{"compound": "CdRh2S4 (cadmium rhodium sulfide)", "space_group": "Fd-3m", "system": "(111)-oriented surface", "method": "r2SCAN", "specific surface energy [J/m²]": 1.06}
{"compound": "PrNiZn intermetallic", "space_group": "P-62m", "system": "(21-30)-oriented surface, spin-restricted", "method": "r2SCAN", "specific surface energy [J/m²]": 1.19}